DFT results

PBEsol on HSE06 geometries run on silicon-I, complex of a substitutional boron atom and an interstitial carbon atom (B_Si–Cᵢ), charge 0, spin 1/2, about C2v symmetry, nucleus: Si with 4 Si at 2.34 to 2.36 Å, 6.57 Å from the atom with the most spin, mean of 4 alike (remark: rough, as it's sensitive to the k-mesh; the isotropic part lacks core polarization) finished: isotropic ²⁹Si hyperfine coupling a = -5.94 MHz, axial ²⁹Si hyperfine coupling b (A∥ = a + 2b) = -0.35 MHz